DFT results

## the gas-phase reaction ZnH(NEtMe) → ZnH + NEtMe
PBE0-D3(BJ) results
Zn-N distance to the leaving ligand in the reactant: 1.807 Å
total Wiberg-Mayer bond order to the leaving ligand: 0.44
relaxed force constant of the bond that breaks: 344 N/m
Bader charge on the leaving ligand in the reactant: -0.54 e
electronic dissociation energy to unrelaxed fragments: 297 kJ/mol

## gas-phase reaction Zn(NH2)(NMe2) → Zn(NMe2) + NH2
PBE0-D3(BJ) results
Zn-N distance to the leaving ligand in the reactant: 1.797 Å
total Wiberg-Mayer bond order to the leaving ligand: 0.58
relaxed force constant of the bond that breaks: 308 N/m
Bader charge on the leaving ligand in the reactant: -0.53 e
electronic dissociation energy to unrelaxed fragments: 363 kJ/mol

## the gas-phase reaction Zn(NEtMe)2 → Zn(NEtMe) + NEtMe
PBE0-D3(BJ) results
Zn-N distance to the leaving ligand in the reactant: 1.795 Å
total Wiberg-Mayer bond order to the leaving ligand: 0.53
relaxed force constant of the bond that breaks: 357 N/m
Bader charge on the leaving ligand in the reactant: -0.53 e
electronic dissociation energy to unrelaxed fragments: 298 kJ/mol

## gas-phase reaction ZnMe(NHEt) → ZnMe + NHEt
PBE0-D3(BJ) results
Zn-N distance to the leaving ligand in the reactant: 1.805 Å
total Wiberg-Mayer bond order to the leaving ligand: 0.50
relaxed force constant of the bond that breaks: 343 N/m
Bader charge on the leaving ligand in the reactant: -0.55 e
electronic dissociation energy to unrelaxed fragments: 326 kJ/mol

## gas-phase reaction ZnH(NMe2) → ZnH + NMe2
PBE0-D3(BJ) results
Zn-N distance to the leaving ligand in the reactant: 1.802 Å
total Wiberg-Mayer bond order to the leaving ligand: 0.44
relaxed force constant of the bond that breaks: 354 N/m
Bader charge on the leaving ligand in the reactant: -0.55 e
electronic dissociation energy to unrelaxed fragments: 293 kJ/mol

## gas-phase reaction ZnMe2(py) → ZnMe2 + pyridine, py: pyridine
PBE0-D3(BJ) results
Zn-N distance to the leaving ligand in the reactant: 2.312 Å
total Wiberg-Mayer bond order to the leaving ligand: 0.10
relaxed force constant of the bond that breaks: 26 N/m
Bader charge on the leaving ligand in the reactant: 0.06 e
electronic dissociation energy to unrelaxed fragments: 57 kJ/mol

## gas-phase reaction Zn(NCO)2 → Zn(NCO) + NCO
PBE0-D3(BJ) results
Zn-N distance to the leaving ligand in the reactant: 1.768 Å
total Wiberg-Mayer bond order to the leaving ligand: 0.43
relaxed force constant of the bond that breaks: 339 N/m
Bader charge on the leaving ligand in the reactant: -0.63 e
electronic dissociation energy to unrelaxed fragments: 436 kJ/mol

## gas-phase reaction ZnMe(NHiPr) → ZnMe + NHiPr
PBE0-D3(BJ) results
Zn-N distance to the leaving ligand in the reactant: 1.806 Å
total Wiberg-Mayer bond order to the leaving ligand: 0.50
relaxed force constant of the bond that breaks: 333 N/m
Bader charge on the leaving ligand in the reactant: -0.55 e
electronic dissociation energy to unrelaxed fragments: 331 kJ/mol

## gas-phase reaction Zn(NMe2)2 → Zn(NMe2) + NMe2
PBE0-D3(BJ) results
Zn-N distance to the leaving ligand in the reactant: 1.789 Å
total Wiberg-Mayer bond order to the leaving ligand: 0.53
relaxed force constant of the bond that breaks: 369 N/m
Bader charge on the leaving ligand in the reactant: -0.53 e
electronic dissociation energy to unrelaxed fragments: 291 kJ/mol

## gas-phase reaction ZnEt2(NH2Me) → ZnEt2 + MeNH2
PBE0-D3(BJ) results
Zn-N distance to the leaving ligand in the reactant: 2.311 Å
total Wiberg-Mayer bond order to the leaving ligand: 0.10
relaxed force constant of the bond that breaks: 32 N/m
Bader charge on the leaving ligand in the reactant: 0.07 e
electronic dissociation energy to unrelaxed fragments: 60 kJ/mol